Calculated properties

Task: estimate the HSE06 on r²SCAN geometries result for an In atom (neighbours O at 2.14, 2.17, 2.23, 2.26 and 2.35 Å; H at 1.85 Å; nearest metal Zn at 3.11 Å; 1.85 Å from the defect) at interstitial H (charge -1; as H on metal; nearest metals In at 1.8 Å, In at 2.0 Å, Ga at 3.2 Å, Zn at 3.3 Å and Ga at 3.5 Å) in amorphous oxide with a metal composition of In:Ga:Zn = 3:1:1 (remark: such values missed their lab check, which had only other elements; a learned potential made the glass; usually not the lowest form at this charge).
Answer: ¹¹⁵In NQCC (C_Q) 134 MHz and η (EFG) 0.86

Q: What does rev-vdW-DF2 give for the band of the Hf-O stretch of O bonded to three Hf (mixed with the antisymmetric Hf-O stretch of O bonded to three Hf; the lower in wavenumber of 2 such; one mode per cell) at the reacting site after the step O-H* + O-HfCl3* → (O)2HfCl2* + HCl (earlier: HfCl4 binds at O-H and loses Cl as HCl; one surface proton had also moved) on hydroxylated monoclinic HfO2(001) (bridging OH density 7.6 nm⁻²) (1.1 nm² per periodic cell) (remark: not checked against measurements; the product may have lower forms; less sure, as it couples to atoms that were held)?
A: The IR band intensity per simulation cell (electric field along the surface normal) is 0.1 km/mol.

Q: What does HSE06 give for substitutional Pt on the Zn site (PtZn) in MgSe4Zn3 (space group P-43m) (alloy with an ordered atomic arrangement)?
A: The nearest-neighbour Pt–Se distance, charge state +1 is 2.47 Å, the displacement of Pt from the lattice site in charge state +1 is 0.01 Å, the nearest-neighbour Pt–Se distance, charge state 0 is 2.46 Å, the displacement of Pt from the lattice site in charge state 0 is 0.27 Å, the nearest-neighbour Pt–Se distance, charge state -1 is 2.41 Å and the displacement of Pt from the lattice site in charge state -1 is 0.76 Å.

Task: estimate the harmonic transition-state theory on rev-vdW-DF2 result for the surface reaction TiI4* + Al* ⟶ TiI3* + AlI* over Al-terminated Al3Ti(110) with 17.1 nm⁻² of preadsorbed Al (slab cell with a surface area of 1.4 nm²) (remark: this method missed its lab check on clean surfaces' barriers; an adsorbed state may be short-lived; it may split as it lands; the surface itself rearranges; the layer rearranges into a higher form than its reference, and a lower one may exist; only an estimate, as no saddle converged; may be too fast, as any rise to the separated fragments isn't counted).
Answer: log₁₀(k1/s⁻¹), forward step, per site with θ = 1 for each adsorbed reactant, T = 200 °C 12.1, log₁₀(k1/s⁻¹), forward step, per site with θ = 1 for each adsorbed reactant, T = 300 °C 12.1 and log₁₀(k1/s⁻¹), forward step, per site with θ = 1 for each adsorbed reactant, T = 400 °C 12.2

Q: What does r2SCAN give for substitutional Be on the Al site (BeAl) in AlAs (aluminium arsenide) (charge -1, atom: Al with 4 As at 2.45 to 2.48 Å, 4.0 Å from the defect)?
A: The Al Bader charge q (ground state) is 1.98 e and the change in Al Bader charge relative to the perfect crystal is -0.01 e.

Task: estimate the RPBE//r²SCAN+rVV10 result for the ligand transfer F* + SiHCl(CH3)2 → Cl* + SiHF(CH3)2, which hands Cl to a top Ga atom (originally bonded to 3 F and 2 O) on fluorinated β-Ga2O3 (010) surface with an F coverage of 11.6 nm⁻² (1.37 nm² slab cell) (remark: not checked against measurements; the ligand ends on another atom; the surface is metastable, as it has a lower form).
Answer: ΔE from the most strongly bound state found to the isolated products 0.01 eV

Q: What does optB88-vdW//rev-vdW-DF2 give for the reaction Al(C2H5)3* → Al(C2H5)2* + C2H5* on Al-terminated RuAl(100) precovered with 11.2 F per nm² (1.07 nm² cell) (remark: the same calculation in rev-vdW-DF2 missed its lab check on clean surfaces' barriers; the layer rearranges into a higher form than its reference, and a lower one may exist; any barrier to entering the layer is left out)?
A: The transition-state level on the energy profile, with the gas-phase reactant as zero is -1.59 eV.

Task: estimate the r²SCAN+rVV10 result for one Sc atom on substrate-free monolayer 1H-WS2 with an isolated O_S point defect in the top S sublayer (adsorbed from above) (remark: this method missed its lab check).
Answer: Δz from the sheet mid-plane (positive upward) 2.38 Å

Task: estimate the r²SCAN+rVV10 result for Au adatom on monolayer WSe2, biaxial tensile strain ε = 1.5%, single-adatom limit (remark: this method missed its lab check on barriers).
Answer: activation energy for adatom hopping along the easiest direction 0.016 eV

Q: What does r2SCAN give for a Zn atom (bonded to 5 O at 1.90 to 2.40 Å) in amorphous Ga-Zn oxide (Ga:Zn = 1:1) (defect-free, quenched sample 5) (remark: such values missed their lab check; a learned potential made the glass)?
A: The QCC C_Q for Zn-67 is 27.6 MHz and the η (EFG) is 0.26.

Q: What does r2SCAN give for a Zn atom (bonded to 4 O and 1 H; to 4 O without the defect; 2.09 Å from the defect) at an O vacancy holding one H (charge -1; as H on metal; the missing O was bonded to 1 In and 2 Zn; nearest metals Zn at 1.2 Å, In at 1.8 Å, Zn at 2.0 Å, Zn at 3.2 Å and Zn at 3.3 Å) in amorphous oxide with a metal composition of In:Ga:Zn = 2:1:3 (remark: such values missed their lab check; a learned potential made the glass; it may ionize in a larger cell; metals trap two of the electrons, and in HSE06 such forms are almost never as stable as charge +1)?
A: The QCC C_Q for Zn-67 is -19.9 MHz and the η (EFG) is 0.23.

Q: What does B3LYP-D4/C-PCM give for the aqueous cleavage of the Ge-Si bond of Ge(SiH3)3-SiH3 (a cluster model of SiGe) by NH2O⁻ (3 further explicit waters, etchant at 1 mol/L, direct path with no adduct) (remark: this method missed its lab check; rough, as its top isn't a saddle; ωB97M-V's barriers for Ge and SiGe are far above those from measured etch rates)?
A: The Gibbs free energy rise ΔG (25 °C, between the two barrier-defining points of ωB97M-V) is 154.2 kJ mol⁻¹.

Task: estimate the PBEsol result for palladium diffusion in bulk face-centered cubic iridium (remark: the same calculation in r2SCAN missed its lab check).
Answer: diffusion activation energy Q, including any defect formation 4.54 eV

Q: What does optB86b-vdW on r²SCAN geometries give for Nb on Pt's site in PtAl2 (space group Fm-3m) (rich limits set by the pure elements or spontaneous vacancies, ignoring other compounds) (remark: not checked against measurements)?
A: The solution energy of Nb under Pt-rich conditions, relative to bulk Nb is 4.62 eV and the solution energy of Nb under Al-rich conditions, relative to bulk Nb is 1.96 eV.

Q: What does r²SCAN+rVV10//rev-vdW-DF2 give for the reaction ScCp2Cl* → ScCpCl* + (Cp)* on Al/Sc-terminated Al3Sc(111) precovered with 5.4 C2H5 per nm² (2.03 nm² cell) (remark: the same calculation in rev-vdW-DF2 missed its lab check on clean surfaces' barriers; the layer rearranges into a higher form than its reference, and a lower one may exist; DFT didn't follow the whole path)?
A: The energy barrier for the surface reaction from the adsorbed initial state is 2.97 eV and the transition-state level on the energy profile, with the gas-phase reactant as zero is 2.20 eV.

Task: estimate the DD-PBE0 on HSE06 geometries result for a La–H defect pair (La_Zr–H_i) in HfZrO4 (hafnium zirconate) (space group Pc) (polar orthorhombic phase, Hf and Zr in alternate (001) planes, charge -1, spin 1/2, about C1 symmetry, nucleus: Zr with 7 O at 2.08 to 2.21 Å, 3.29 Å from the atom with the most spin) (remark: not checked against measurements; this charge is never the stable one; the sign means little, as η is near 1).
Answer: ⁹¹Zr quadrupole coupling constant CQ -11.4 MHz

Q: What does RPBE on r²SCAN+rVV10 geometries give for a RuAl(110)/Pca2_1-Hf0.5Zr0.5O2(001)/RuAl(110) heterostructure under short-circuit boundary conditions (8 cation layers, ordered alloy, CsCl-structure RuAl lattice-matched to the film, abrupt monodomain, P measured from cubic fluorite, top interface with an extra 1/2 O per outermost cation, polarization directed toward the top interface) (remark: the same calculation in HSE06 missed its lab check)?
A: The conduction-band offset from the electrode Fermi level (P away from the interface) is 1.42 eV, the electron barrier height for polarization directed toward the interface is 1.49 eV, the hole barrier Φh at the interface with negative bound polarization charge is 2.73 eV and the hole Schottky barrier height with polarization pointing toward the interface is 2.66 eV.

Task: estimate the LAK on r²SCAN geometries result for an O atom (neighbours Ga at 1.95 Å (which has 4 O), Zn at 2.07 Å (3 O), Zn at 2.09 Å (5 O), In at 2.11 Å (4 O); 2.42 Å from the defect) at an O vacancy (charge 0; the missing O was bonded to 1 In, 1 Ga and 1 Zn; nearest metals Ga at 1.6 Å, Zn at 1.8 Å, In at 2.5 Å, Zn at 3.2 Å and Ga at 3.3 Å) in amorphous oxide with a metal composition of In:Ga:Zn = 1:2:1 (remark: such values missed their lab check; a learned potential made the glass).
Answer: ¹⁷O NMR quadrupolar coupling parameter C_Q 1.66 MHz and η (EFG) 0.41

Q: What does transition-state theory with Eckart tunneling on CCSD(T)//ωB97X-D3(BJ) give for the gas-phase proton-transfer ligand exchange between SiH3N(CH3)2 and CH3CH2OH forming SiH2(N(CH3)2)(OCH2CH3) + H2 (remark: the same calculation in ωB97M-V missed its lab check on rates)?
A: The common logarithm of the high-pressure limiting rate coefficient in cm³ molecule⁻¹ s⁻¹ at 100 °C is -31.0, the common logarithm of the high-pressure limiting rate coefficient in cm³ molecule⁻¹ s⁻¹ at 200 °C is -27.8, the common logarithm of the high-pressure limiting rate coefficient in cm³ molecule⁻¹ s⁻¹ at 300 °C is -25.7 and the common logarithm of the high-pressure limiting rate coefficient in cm³ molecule⁻¹ s⁻¹ at 400 °C is -24.1.

Q: What does all-electron r²SCAN ΔSCF on r²SCAN+rVV10 geometries give for a C atom (bonded to H and 2 C; the 3rd highest in binding energy of 3 such) of gaseous phenol (isolated gas-phase molecule)?
A: The C 1s core-level shift with respect to C bound to 4 H atoms in gaseous CH4 is -0.82 eV.

Q: What does HSE06 give for substitutional Be on the C site (BeC) in 4H-carborundum (4H polytype, charge -1, spin 1/2, on the quasi-cubic site of C, about Cs symmetry, nucleus: Si with 4 C at 1.89 to 1.91 Å, 3.15 Å from the atom with the most spin)?
A: The atomic spin population (Voronoi partitioning) is 0.004 electrons and the PAW-sphere p spin population of the atom is 0.004 electrons.

Q: What does r2SCAN give for an O atom (bonded to 2 Ga and 1 Zn at 1.82 to 2.03 Å) in amorphous oxide of Ga and Zn in the atomic ratio 5:1 (defect-free quenched configuration #4) (remark: such values missed their lab check; a learned potential made the glass)?
A: The ¹⁷O NMR quadrupolar coupling parameter C_Q is 4.17 MHz and the η (EFG) is 0.76.

Task: estimate the rev-vdW-DF2 result for NH/NiAl(100) (Al-terminated).
Answer: q_Bader(ads) -1.62 e, adsorbate-induced work function change, one adsorbate per 1.0 nm² -0.32 eV and highest unscaled harmonic adsorbate frequency ω_max 3335 cm^-1

Task: estimate the rev-vdW-DF2//r²SCAN+rVV10 result for the etch step (*Ge)(*Si)Ge(OH)2 + H2O(g) → (*Ge)Ge(OH)3 + *SiH (H2O breaking the Ge-Si back bond; once the site has reacted with 1 H2O) on Si0.5Ge0.5(100)(2×1) with two H per dimer (one on each atom) (at the Ge coordinated before reaction to two O (1.79, 1.80 Å), one Si (2.40 Å) and one Ge (2.44 Å), the 2.40 Å bond breaking, 1.22 nm² cell) (remark: not checked against measurements; one random arrangement of the alloy).
Answer: adsorption energy ΔE_ads of the unreacted species (more negative = more strongly bound) -0.48 eV and reaction energy from separated reactants to product 0.05 eV

Q: What does HSE06 give for chlorine substituting for oxygen in amorphous indium zinc oxide with In:Zn = 2:1 (taking the place of an O originally bonded to Zn 1.87 Å, In 2.04 Å, Zn 2.05 Å, μe at the conduction band minimum, reservoirs ½Cl2 and ½O2) (remark: a learned potential made the glass; not checked against measurements; one site in one model; includes a lasting rearrangement of the glass)?
A: The formation energy in charge state +1 is 0.11 eV.

Q: What does PBE0-D3(BJ)//ωB97X-D3(BJ) give for the gas-phase dissociative ionization e⁻ + SbMe2(NiPr2) → SbMe2 + NiPr2⁺ (rearranged) + 2 e⁻ (remark: not checked against measurements)?
A: The reaction threshold energy from thermochemistry at 0 K is 6.73 eV.

Q: What does HSE06-D3(BJ)//r²SCAN+rVV10 give for the etch step (*Ge)GeH(OH)2 + HCl(g) → *GeH + GeHCl(OH)2(g) (HCl breaking the last Ge-Ge back bond) on H-terminated Ge(111) (one H per surface Ge atom) (A_cell = 1.25 nm²) (remark: its k-points omit Γ, so the gap may be too wide)?
A: The bottom of the slab's unoccupied states relative to vacuum at the end of the step, with any evolved gas removed is -3.05 eV.

Task: estimate the HSE06 on r²SCAN geometries result for an Y atom dissolved interstitially in amorphous Ta3N5 (charge state +3, averaged over cells) (remark: not checked against measurements; a learned potential made the glass; a lower path may be missing).
Answer: Em for migration 10 Å away from the lowest-energy site 4.74 eV

Task: estimate the r²SCAN+rVV10//rev-vdW-DF2 result for the reaction SiCl4* → SiCl3* + Cl* on Si-terminated Mo3Si(110) precovered with 3.7 N(CH3)2 per nm² (1.35 nm² cell) (remark: the same calculation in rev-vdW-DF2 missed its lab check on clean surfaces' barriers; the search may have missed a lower arrangement of the layer; DFT didn't follow the whole path).
Answer: energy barrier for the surface reaction from the adsorbed initial state 1.16 eV and transition-state level on the energy profile, with the gas-phase reactant as zero 0.83 eV

Q: What does LAK on r²SCAN geometries give for a Ga atom (bonded to 4 O; 3.51 Å from the defect) at an O vacancy (charge +2; the missing O was bonded to 4 Zn; nearest metals Zn at 2.3 Å, Zn at 2.4 Å, Zn at 2.4 Å, Zn at 3.3 Å and Zn at 3.4 Å) in non-crystalline InGaZnO4 (remark: such values missed their lab check; a learned potential made the glass)?
A: The ⁷¹Ga QCC (C_Q) is 10.7 MHz.

Q: What does HSE06 give for a near-interfacial O vacancy in the am-Al2O3/ZnO(11-20) heterostructure (d = 5.5 Å from interface 1 into ZnO, NN: 4 Zn) (remark: one site in one model; this method missed its lab check)?
A: The Et − Ev (+2/0), ZnO is 1.63 eV, the distance below the ZnO CBM of the Fermi level at which charge states +2 and 0 have equal formation energy is 0.89 eV, the defect level (+2/0) above EV of a-Al2O3 is 1.40 eV and the EC − Et (+2/0, a-Al2O3) is 4.04 eV.

Q: What does ωB97M-V//r²SCAN+rVV10 give for the etch step (*O)2SiF(OH) + HF(g) + NH3(g) → (*O)SiF2(OH) + *OH + NH3(g) (HF breaking the Si-O back bond, with NH3 as the proton's relay) on α-quartz SiO2(0001) with 9.7 geminal silanols per nm² (1.44 nm² cell) (remark: not checked against measurements; a proton is already shared or passed in the adsorbed state)?
A: The initial-state coadsorption energy E_coads for both molecules (negative values indicate binding) is -1.18 eV.